Simulation summary

| crystal | symmetry | system | method | remark | effective mass of electrons [m₀] |
|---|---|---|---|---|---|
| Hg2Zn3S4Se | Cm | - | PBEsol | - | 0.08 |
| AsCsKMg₂Sb | Imm2, orthorhombic | - | mBJ | - | 0.37 |
| Al₃GaIn₄S₆Se₂ | - | nanosheet | LDA | - | 0.25 |
| B₂GaP₂Sb | P3m1, trigonal | - | HSE06 | - | 0.32 |
| I₂SSr₂ | C2/m, monoclinic | - | HSE06+D3 | doubtful | 0.77 |
| ScAsO3 | R3m | - | rSCAN | - | 1.08 |
| AsOYZn | R3̄m, rhombohedral | - | PBEsol | - | 0.34 |
| AuInO₂ | R3̄m, rhombohedral | - | HSE06 | - | 0.41 |
| K4ICl3 | Pm-3m | - | LAK | - | 0.42 |
| Sb4SSeTe4 | Cm | sheet, 2 layers | rev-vdW-DF2 | - | 0.11 |
| Al₅GaSe₆ | Cm, monoclinic | - | LDA | doubtful | 0.38 |
| Ba2SO5 | C2 | - | PBEsol | doubtful: two programs disagree under PBEsol | 1.31 |
| CdZn4O5 | I-4 | - | r2SCAN | - | 0.14 |
| CuScSrTe₃ | P2₁/m, monoclinic | - | HSEsol | - | 0.45 |
| BrTe₂ThTl | P2₁/m, monoclinic | - | r2SCAN+SOC | - | 1.11 |
| AlGa₆In₃P₁₀ | P1, triclinic | - | PBEsol | - | 0.11 |
| Ga₂Mg₂S₂Se₃ | P3̄m1, trigonal | - | HISS | - | 0.18 |
| Br₂Cl₄Cs₂Ge | I4/mmm, tetragonal | - | r2SCAN | - | 0.58 |
| S₂Se₂SnZn₂ | P2, monoclinic | - | SOGGA11 | - | 0.26 |
| Ir₄N₅P₃ | P1, triclinic | - | AM05 | doubtful | 1.71 |
| ClCsF | I4/mmm, tetragonal | - | PBEsol | - | 2.07 |
| C₄MgN₈Zn₃ | R3̄m, rhombohedral | - | LDA | - | 0.65 |
| Bi₄InO₁₂Y₃ | P1, triclinic | - | r2SCAN | - | 1.38 |
| Mg3Sn5O8 | Cmm2 | - | rev-vdW-DF2 | - | 0.63 |